{"compound": "rhombohedral Ga2SSe", "space_group": "R3m, #160", "method": "PET-OMAD-S (machine-learned potential)", "V/N [Å³ per atom]": 19.6}
{"compound": "orthorhombic BiNaO6Ti2", "space_group": "Pmm2, #25", "method": "SevenNet-l3i5 (machine-learned potential)", "V/N [Å³ per atom]": 13.3}